Calculated properties

[HSE] Hg2STe (I-42d), (110) surface, 6.6 Å film: theoretical E_gap = 1.52 eV
[BEEF-vdW] CrMnNi4 (Amm2) (remark: doubtful): theoretical E_gap = 0.00 eV
[r2SCAN+SOC] Sc2Ga3AlN6 (C2/m), (100) surface, 4.5 Å film: theoretical E_gap = 0.46 eV
[HSE] TaNi4Ga (C2/m): theoretical E_gap = 0.00 eV
[HSEsol] Mg2Sc2Pd3Pt9 (I4/mmm): theoretical E_gap = 0.00 eV
[N12] (110) Sn4Au5Cu surface (I4), film 11.8 angstroms in thickness: theoretical E_gap = 0.00 eV
[HSE] (11-20) InNb4B2P surface (P-6m2), film 6.5 angstroms in thickness: theoretical E_gap = 0.00 eV
[GGA-PBEsol] (010) IrGeP surface (Pmn2_1), film 10.8 angstroms in thickness: theoretical E_gap = 0.00 eV
[PBEsol+D3(BJ)] kaolinite H4Al2Si2O9, 2D slab, 1L (remark: doubtful): theoretical E_gap = 5.47 eV
[optB88-vdW] CuPdSr3, (010) thin film, around 8 Å in thickness, indices relative to the ordered structure's axes, outermost Sr exchanged for Ca: theoretical E_gap = 0.00 eV
[r²SCAN] Nb10FeCo (I4/mmm): theoretical E_gap = 0.00 eV
[HSE] MgLaYAg (P4mm): theoretical E_gap = 0.00 eV